compound; space group; system; functional; remark; result
RbBe2F5; C2; holes in the valence band; r²SCAN + SOC; The holes are so heavy that they may hop rather than move in bands, which the calculation assumes; "Seebeck coefficient S at T = 300 K and doping concentration 1e+18 cm⁻³ 807 uV/K; Seebeck coefficient S at T = 300 K and doping concentration 1e+19 cm⁻³ 609 uV/K; Seebeck coefficient S at T = 300 K and doping concentration 1e+20 cm⁻³ 411 uV/K; Seebeck coefficient S at T = 300 K and doping concentration 1e+21 cm⁻³ 221 uV/K"
AlVSbO6; P42nm; -; r²SCAN+U; without LO-TO splitting; highest optical phonon frequency at Γ 814 cm⁻¹
pyrochlore Nd2Ru2O7; -; -; DFT (r2SCAN); -; "vibrational free energy F_vib at T = 50 K 62 meV atom⁻¹; vibrational free energy F_vib at T = 100 K 60 meV atom⁻¹; vibrational free energy F_vib at T = 200 K 51 meV atom⁻¹; vibrational free energy F_vib at T = 298 K 34 meV atom⁻¹; vibrational free energy F_vib at T = 600 K -56 meV atom⁻¹; vibrational free energy F_vib at T = 1000 K -230 meV atom⁻¹"
orthorhombic SiS2; Ibam; -; r²SCAN+rVV10; -; "Si-projected mean phonon frequency 393 cm⁻¹; S-projected mean phonon frequency 260 cm⁻¹"
Ca2PtO4; Pbam; at 600 kelvin; DFT (r2SCAN); -; "intragrain lattice thermal conductivity along a for a grain size of 100 nm 3.4 W/m·K; grain-interior phonon thermal conductivity parallel to b at 100 nm grain size 3.1 W/m·K; lattice thermal conductivity κ_L of an individual 100 nm crystallite along the c axis 10 W/m·K"
NaDySe2; R-3m; at 300 kelvin; r²SCAN+rVV10; -; "3rd-order/2nd-order force ratio in percent for thermal displacements with classical statistics 21; percent 4-phonon contribution to τ⁻¹ of heat-carrying phonons 12; percentage contribution of tunneling to thermal conductivity 3"
ZnVO3; Cmcm; -; PBEsol+U; -; "electronic part of the relative permittivity (ε_el) 4.09; ε_ion 4.34; refractive index (RI) 2.02; Δn 0.097; below-gap reflectance 0.114; electronic part of the polarisability (α_el) 8.41 Å³ per formula unit"
Ba2InAlSe5; Cmc21; at 300 K; r²SCAN+rVV10; -; "50% thermal conductivity accumulation frequency 33 cm⁻¹; 90% thermal conductivity accumulation frequency 125 cm⁻¹"
Sr2Ru7O18; P-1; -; DFT (r2SCAN); -; "O rms displacement from equilibrium along a, ⟨u_a²⟩^(1/2), at 298 K 0.078 angstrom; rms displacement of O along the b axis at 298 K 0.077 angstrom; rms vibrational amplitude of oxygen in the c direction at 298 K 0.077 angstrom"
Lu2Ge2O7; P41212; -; DFT (r2SCAN); -; "largest component of the Pockels tensor 0.08 pm/V; maximum n³r 0.53 pm/V; largest electro-optic n³r normalised to the permittivity along the field 0.05 pm/V"
Sr2ZnHfS5; Cmc21; electrons; r²SCAN + SOC; -; "(PF/τ)_max (300 K) 7.3 ×10¹⁰ W/(m K² s); (PF/τ)_max (600 K) 16 ×10¹⁰ W/(m K² s); (PF/τ)_max (900 K) 23 ×10¹⁰ W/(m K² s)"
Li4Ca3Si2N6; C2/m; holes in the valence band; HSE06 + SOC; -; "Seebeck coefficient S at T = 300 K and doping concentration 1e+18 cm⁻³ 580 uV/K; Seebeck coefficient S at T = 300 K and doping concentration 1e+19 cm⁻³ 383 uV/K; Seebeck coefficient S at T = 300 K and doping concentration 1e+20 cm⁻³ 196 uV/K; Seebeck coefficient S at T = 300 K and doping concentration 1e+21 cm⁻³ 53 uV/K"